We ran time-dependent r²SCAN on GdAu (Pm-3m) and found that its energy loss at the strongest EEL peak by time-dependent density functional theory is 12.7 eV.
When the potassium lithium sulfide KLiS (P4/nmm) is calculated with r2SCAN, the elastic shear modulus is 19 GPa and the Young's modulus E is 47 GPa.
When the calcium copper tin oxide CaCu3Sn4O12 (Im-3) is calculated with harmonic phonons (r²SCAN+U, with PBEsol+U's Born charges), the one-dimensional root-mean-square displacement of copper at 298 K from r2SCAN+U is 0.0689 angstrom, the phonon band centre of Cu (r2SCAN with a Hubbard U correction) is 212 1/cm and the lowest phonon frequency among zone-center optical and cell-doubling modes (r2SCAN+U) is 83 1/cm.
We ran optB86b-vdW on Ge2Se3 (P21/c) and found that its E_f is -0.14 eV per atom.
When CaFe2O4-type La2BaO4 is calculated with derived from AMSET without the carriers' screening of phonons (r²SCAN's bands fitted to HSE06's, with spin-orbit coupling), and from the phonons' Boltzmann equation (r²SCAN), the n-type zT_max at 900 K with κ_lat extrapolated from 300 K is 0.175.
We ran PBEsol on Sc5SbSe4 (Immm) and found that its V/N is 20.6 A^3/atom.
We ran r²SCAN+rVV10, quasi-harmonic to first order on AgIn3As2S2 (P-4m2) and found that its r2SCAN average linear TEC in the range 300–1000 K is 4.1 10⁻⁶/K, its thermal pressure coefficient αK_T at room temperature calculated with r²SCAN is 0.64 MPa/K, its average Grüneisen parameter at room temperature (r2SCAN) is 0.43, its average linear CTE at room temperature (r2SCAN) is 3.6 10⁻⁶/K, its coefficient of thermal expansion αa in the a direction at room temperature calculated with r2SCAN is 3.9 10⁻⁶/K and its linear thermal expansion coefficient along the b axis at room temperature (r2SCAN) is 3.9 10⁻⁶/K.
We ran r2SCAN on the La-Rh-Pd compound La6Rh3Pd (P21/m) and found that its E_f is -0.68 eV per atom.
When the silver palladium selenide AgPd2Se3 (P-3m1) is calculated with HSE06, the theoretical minimum direct band gap is 0.39 eV.
We ran r²SCAN+rVV10 on the La-Ir compound LaIr3 (R-3m) and found that its V/N is 18.3 A^3/atom.
When WAlSi (Fdd2) (spin-orbit: if heavy) is calculated with the bands' velocities (r²SCAN, with PBEsol's spin-orbit correction), the unscreened plasma frequency (r2SCAN, spin-orbit corrected where applicable) is 3.35 eV.
We ran r2SCAN on monazite-type CaSO4 and found that its E_f is -2.38 eV per atom. As measured, CaSO4 (α) has a formation enthalpy of -1425.2 kJ/mol, or -2.4619 eV/atom (298 K).
We ran r²SCAN+rVV10 on the Ba-Pd-Sn compound Ba2Pd2Sn (Immm) and found that its elastic shear modulus is 21 GPa and its Young's modulus E is 56 GPa.
When Co3Li3Ge6O16 (P21) is calculated with r²SCAN+U (remark: without LO-TO splitting), the maximum zone-center phonon frequency (no LO-TO splitting) is 748 1/cm.
When the bismuth selenide Bi2Se3 (R-3m) is calculated with HSE06+D3, the theoretical minimum direct band gap is 0.58 eV, the volumetric mass density is 7.98 g/cc and the decomposition energy ΔEd (compound minus competing phases) is -63 meV/atom. Measurements on it find a band gap of 0.27 eV (tetradymite, 298 K) and a density of 7.5 g/cm³ (hexagonal, 298 K).
We ran r2SCAN on the barium indium tantalum oxide Ba2InTaO6 (Fm-3m) and found that its lattice thermal conductivity along the a axis at room temperature from the Boltzmann transport equation with r2SCAN is 6.64 W/(m·K), its BTE-calculated b-direction phonon thermal conductivity κph at room temperature in r2SCAN is 6.64 W/(m·K), its lattice thermal conductivity κL in the c direction at room temperature from the phonon BTE with the r2SCAN functional is 6.64 W/(m·K), its phonon mean free path at 50% cumulative lattice thermal conductivity at room temperature (BTE, r2SCAN) is 14.3 nm, its lattice contribution to the thermal conductivity at room temperature (directional average, single isotope per element, r2SCAN + BTE) is 6.67 W/(m·K) and its r2SCAN BTE 4ph share of heat-carrying phonon scattering at room temperature is 14.2 %.
We ran strained cells' levels (r²SCAN, without spin-orbit coupling) on ZnCu2SiSe2S2 (C2) and found that its DP constant for holes is 1.6 eV.
When Cu2ZnSiTeSe3 (P1) (temperature: 600, bands: hse06, carriers: electrons, doping: 19) is calculated with AMSET without the carriers' screening of phonons (r²SCAN's bands fitted to HSE06's, with spin-orbit coupling), the Seebeck coefficient calculated with AMSET at 600 K and an electron concentration of 10¹⁹ cm⁻³ is -216 uV/K, the (S²σ)_max (n-type, T = 600 K, AMSET) is 11.7 μW/(cm K²), the maximum n-type power factor along the best axis at 600 K (AMSET) is 17.5 μW/(cm K²), the ratio of the maximum n-type power factor along the best axis to the worst-axis power factor at the same carrier concentration (AMSET, 600 K) is 2.5 and the ZT at optimal n-type doping (T = 600 K, assumed κL) is 0.48.
When Fe38O39 (P-1) is calculated with r²SCAN+U, the bulk modulus K is 171 GPa.
We ran full matrix elements in PBEsol, on HSE06's bands on hexagonal InGaO3 (P63/mmc) and found that its mobility of electrons from a full-matrix-element calculation is 360 cm²/(V s).
When the magnesium indium selenide Mg3In2Se6 (R-3m) is calculated with r²SCAN+rVV10, the elastic shear modulus is 20 GPa and the Young's modulus E is 51 GPa.
We ran an optimally tuned hybrid (PBE-based) on ordered Mg0.25Zn0.75Te (I-42m) and found that its tuned fraction of short-range exact exchange is 36.1 % and its WF spread Ω for the orbital used to tune the hybrid is 3.32 Å².
When TiTa (P21/m) is calculated with r2SCAN, the magnetic moment is 0.02 μ_B/atom.
We ran r2SCAN on the potassium iron oxide K3FeO3 (C2/m) and found that its theoretical Eg is 2.14 eV.